According to r2SCAN+rVV10, a free-standing (001) film of 5 cation layers cut from antipolar orthorhombic (Pbca) ZrO2 (indexed on a 10.1 × 5.3 × 5.1 Å cell, bare) (remark: not checked against measurements) has a d_1,2 (cation layers numbered from the surface, mean of both surfaces) of 2.503 angstrom and a d_2,3 (cation layers numbered from the surface, mean of both surfaces) of 2.543 angstrom. At the r2SCAN+rVV10 level, a substrate-free HfO2 film 2 cation layers thick, cut parallel to the (111) plane of the cubic Fm-3m crystal (bare) (remark: not checked against measurements) shows a d_1,2 (cation layers numbered from the surface, mean of both surfaces) of 2.828 angstrom. According to r2SCAN+rVV10, a free-standing (111) film of 5 cation layers cut from polar orthorhombic (Pca21) Hf0.5Zr0.5O2 (polar axis c, Hf and Zr in alternate planes, with 3 H2O taken up on each face and 1 × (H⁺ taken off on the positive face and H⁺ added on the negative face) per 45 Å² cell) (remark: not checked against measurements) has a vertical distance from cation layer 1 to cation layer 2, counted from the surface with positive bound charge of 2.960 angstrom, a vertical distance from cation layer 2 to cation layer 3, counted from the surface with positive bound charge of 2.949 angstrom, a vertical distance from cation layer 3 to cation layer 4, counted from the surface with positive bound charge of 2.948 angstrom and a vertical distance from cation layer 4 to cation layer 5, counted from the surface with positive bound charge of 2.942 angstrom. According to r2SCAN+rVV10, a wurtzite GaN (0001) slab model (space group P63mc, 3 cation layers, no substrate) (2×2 cell, with 3 × (F⁻ added on the positive face and H⁺ added on the negative face) per 35 Å² cell) (remark: not checked against measurements) has a vertical distance from cation layer 1 to cation layer 2, counted from the surface with positive bound charge of 2.591 angstrom and a vertical distance from cation layer 2 to cation layer 3, counted from the surface with positive bound charge of 2.599 angstrom.